gaseous SiF2(NH3), name: amminedifluorosilicon
functional: ωB97M-V//ωB97X-D3(BJ)
remark: the ion is at best metastable
Si 3p character of the excess-electron orbital in the fragmented anion: 87 %
F 2p character of the excess-electron orbital in the fragmented anion: 8 %
fraction of the fragmented anion's excess-electron orbital lying outside the occupied free-atom shells: 5 %
√⟨r²⟩ for the orbital holding the added electron in the fragmented anion: 2.2 Å